Computed values

Compound & Space group & System & Theory & Remark & Result \\
\hline
MoWS$_{2}$Te$_{2}$ & P2/m & - & PET-OMAD-S+D3(BJ) (machine-learned potential) & without LO-TO splitting & ω$_{max}$(Γ) 415 cm⁻¹ \\
Ir$_{5}$MoTi$_{4}$ & P4/mmm & (101) facet, 8.5-Å-thick slab & N12 & - & work function Φ 3.6 eV \\